DFT results

At the HSE06 level, Si on Hf's site next to Si on Hf's site in monoclinic HfO2 (space group P21/c) (net spin 0 μB at charge 0 and 1 μB at charge -1) (remark: one charge is never the lowest (negative U); the host also self-traps holes; such energies were too low in their lab check) shows a vertical emission energy for radiative capture of a hole by the defect in charge state -1 of 2.41 eV.

According to r2SCAN+rVV10, Br-covered CoSi2(111), Si-Co-Si trilayer terminated (8.2 Br per nm², starting from the bare surface) (simulation cell with a 1.10 nm² cross-section parallel to the surface) has a number of broken back bonds per cell of 0.

At the PBEsol level, the band of the O-H stretch of weakly hydrogen-bonded OH bonded to Si (the highest in wavenumber of 3 such; one mode per cell) at the reacting site after the step O-H* + HfCp2Cl2 → O-Hf(C5H5)2Cl* + HCl on hydroxylated (101) face of α-cristobalite SiO2 with 4.9 OH nm⁻² present as single silanols (cell covering 1.6 square nanometres) (remark: not checked against measurements; the product may have lower forms) shows an IR band intensity per simulation cell (electric field along the surface normal) of 100 km/mol.

At the r2SCAN on HSE06 geometries level, the Ta_i defect in alpha-alumina (space group R-3c) (charge +2, spin 1/2, about Ci symmetry, nucleus: Al with 6 O at 1.82 to 2.02 Å, 3.71 Å from the atom with the most spin, mean of 4 alike) (remark: this charge is never the stable one; the isotropic part lacks core polarization) shows a ²⁷Al Fermi contact coupling A_iso of 9.91 MHz and an axial part b of the aluminum-27 hyperfine interaction (A∥ = A_iso + 2b) of 0.79 MHz.

According to HSE06, V_In near the interface of Al2O3 with cation-terminated In0.5Ga0.5As(001) (within the In0.5Ga0.5As layer, 0.3 Å from its lower (001) face (cation-terminated) adjoining Al2O3 at interface 2, first shell 2 As + 3 O) (remark: one site in one model; one charge is only metastable; the defect moves or rebonds away from this site; includes a wider rearrangement of the stack; not converged with the cell's size; this method missed its lab check; includes rebonding) has a configuration-coordinate difference ΔQ between the +1 and 0 charge states of 39.6 amu^½ Å.

At the HSE06 level, a Ti_Mg-Na_Mg pair in magnesium oxide (MgO) (charge 0, spin 1/2, about Cs symmetry, nucleus: O with 1 Ti at 2.07 Å and 5 Mg at 2.12 to 2.18 Å, 2.07 Å from the atom with the most spin) shows a principal component of A(¹⁷O) with the smallest absolute value of 1.00 MHz, a principal component of A(¹⁷O) with the second-largest magnitude of 1.55 MHz, a largest-magnitude principal value of the ¹⁷O hyperfine tensor of 2.39 MHz and a core contribution to the ¹⁷O Fermi contact term of -0.91 MHz.

At the TASK on r2SCAN geometries level, anatase-phase TiO2 (space group I41/amd) with 1.56% of the O atoms replaced by F (9.1×10²⁰ cm⁻³) (periodic neutral impurities, r2SCAN lattice of the undoped host, spin-orbit coupling neglected) (remark: the same calculation in HSE06 missed its lab check) shows a m*_opt (undoped host, rigid bands, same electron concentration) of 0.911 m_e and a ħω_p (unscreened, undoped host in the RBA, equal electron density) of 1.18 eV.

According to rev-vdW-DF2//r2SCAN+rVV10, the reaction Zn(CH3)* + F* → Zn vacancy + ZnF(CH3)(g) at a top Zn atom (originally bonded to 5 F) on (101) surface of ZnF2 (simulation cell with a 1.32 nm² cross-section parallel to the surface) (remark: not checked against measurements) has an E_des(etch product) of 1.74 eV.